Computed values

According to DFT (r2SCAN), a neutral Sb monovacancy (next to 2 Sc and 4 Y) in Sc3Y5Sb8 (space group R-3m, rhombohedral) (32-atom host supercell, chemical potentials taken from the elemental phases) has an E_form of 3.36 eV.